Calculated properties

| Compound | Space group | Case | Method | Remark | Anisotropic component (A∥ − A_iso)/2 of the ⁹¹Zr hyperfine tensor [MHz] |
|---|---|---|---|---|---|
| m-ZrO₂ | - | substitutional C impurity at the O site adjacent to a substitutional Si impurity at the Zr site, charge -1, spin 1/2, on the O site with 4 Zr at a mean 2.21 Å, about C1 symmetry, nucleus: Zr with 6 O at 2.04 to 2.30 Å and 1 C at 2.38 Å, 2.38 Å from the atom with the most spin | PBEsol on HSE06 geometries | this charge is never the stable one; the isotropic part lacks core polarization | -10.7 |
| hafnium zirconium oxide (HfZrO₄) | Pc, #7 | substitutional C impurity at the O site adjacent to a substitutional Mg impurity at the Hf site, polar orthorhombic phase, Hf and Zr in alternate (001) planes, charge -1, spin 1/2, on the O site with 2 Hf and 1 Zr at a mean 2.11 Å, about C1 symmetry, nucleus: Zr with 6 O at 2.06 to 2.44 Å and 1 C at 2.31 Å, 2.31 Å from the atom with the most spin | PBEsol on HSE06 geometries | the isotropic part lacks core polarization | -5.42 |